DFT results

With DFT-r2SCAN, we obtain for MnFe2B4 in Immm an interband contribution to ε2 at 0.5 eV of 53, an interband contribution to ε2 at 0.75 eV of 41, an interband contribution to ε2 at 1 eV of 31, an interband contribution to ε2 at 1.25 eV of 25, an interband contribution to ε2 at 1.5 eV of 26 and an interband contribution to ε2 at 2 eV of 24. With DFT-r2SCAN, we obtain for tetragonal Y2Pd4ZnGa3 in P-4m2, no. 115 an interband contribution to ε2 at 0.5 eV of 93, an interband contribution to ε2 at 0.75 eV of 53, an interband contribution to ε2 at 1 eV of 38, an interband contribution to ε2 at 1.25 eV of 25, an interband contribution to ε2 at 1.5 eV of 16 and an interband contribution to ε2 at 2 eV of 9.6. With DFT-r2SCAN, we obtain for Y5Bi in Cmmm an interband contribution to ε2 at 3 eV of 12 and an interband contribution to ε2 at 5 eV of 5.9. Calculations on ThNi in Pnma with DFT-r2SCAN yield an interband contribution to ε2 at 3 eV of 15 and an interband contribution to ε2 at 5 eV of 9.4. With DFT-r2SCAN, we obtain for hexagonal Mg6ZnIn in P-6m2, no. 187 an interband contribution to ε2 at 0.5 eV of 138, an interband contribution to ε2 at 0.75 eV of 104, an interband contribution to ε2 at 1 eV of 73, an interband contribution to ε2 at 1.25 eV of 56, an interband contribution to ε2 at 1.5 eV of 32 and an interband contribution to ε2 at 2 eV of 19. Calculations on orthorhombic Pt6Cu5Al in Cmmm, no. 65 with DFT-r2SCAN yield an interband contribution to ε2 at 3 eV of 14 and an interband contribution to ε2 at 5 eV of 5.4. With DFT-r2SCAN, we obtain for rhombohedral Fe6Si in R-3m, no. 166 an interband contribution to ε2 at 3 eV of 14 and an interband contribution to ε2 at 5 eV of 6.3. Calculations on BaNi2Al9 in P6/mmm with DFT-r2SCAN yield an interband contribution to ε2 at 0.5 eV of 52, an interband contribution to ε2 at 0.75 eV of 28, an interband contribution to ε2 at 1 eV of 20, an interband contribution to ε2 at 1.25 eV of 31, an interband contribution to ε2 at 1.5 eV of 34 and an interband contribution to ε2 at 2 eV of 35. With DFT-r2SCAN, we obtain for BaPdPtAl in R3m an interband contribution to ε2 at 0.5 eV of 71, an interband contribution to ε2 at 0.75 eV of 37, an interband contribution to ε2 at 1 eV of 35, an interband contribution to ε2 at 1.25 eV of 20, an interband contribution to ε2 at 1.5 eV of 13 and an interband contribution to ε2 at 2 eV of 10. Calculations on tetragonal Ca2MgAu4Zn3 in P-4m2, no. 115 with DFT-r2SCAN yield an interband contribution to ε2 at 3 eV of 3.9 and an interband contribution to ε2 at 5 eV of 5.4. With DFT-r2SCAN, we obtain for orthorhombic Sr3Cu11 in Immm, no. 71 an interband contribution to ε2 at 0.5 eV of 61, an interband contribution to ε2 at 0.75 eV of 50, an interband contribution to ε2 at 1 eV of 38, an interband contribution to ε2 at 1.25 eV of 22, an interband contribution to ε2 at 1.5 eV of 14 and an interband contribution to ε2 at 2 eV of 11. Calculations on tetragonal PuSn2Sb in P4/mmm, no. 123 with r2SCAN+rVV10 yield an interband contribution to ε2 at 0.5 eV of 84, an interband contribution to ε2 at 0.75 eV of 62, an interband contribution to ε2 at 1 eV of 57, an interband contribution to ε2 at 1.25 eV of 50, an interband contribution to ε2 at 1.5 eV of 45 and an interband contribution to ε2 at 2 eV of 25. With DFT-r2SCAN, we obtain for PdSnSe in P213 an interband contribution to ε2 at 3 eV of 17 and an interband contribution to ε2 at 5 eV of 7.3. Calculations on Ta3NbSe2 in P4mm with r2SCAN+rVV10 yield an interband contribution to ε2 at 0.5 eV of 62, an interband contribution to ε2 at 0.75 eV of 33, an interband contribution to ε2 at 1 eV of 34, an interband contribution to ε2 at 1.25 eV of 46, an interband contribution to ε2 at 1.5 eV of 27 and an interband contribution to ε2 at 2 eV of 15. With DFT-r2SCAN, we obtain for trigonal RhCu2 in P-3m1, no. 164 an interband contribution to ε2 at 3 eV of 11 and an interband contribution to ε2 at 5 eV of 5.3. With DFT-r2SCAN, we obtain for tetragonal BaIr4Sn6 in I-42m, no. 121 an interband contribution to ε2 at 3 eV of 20 and an interband contribution to ε2 at 5 eV of 10.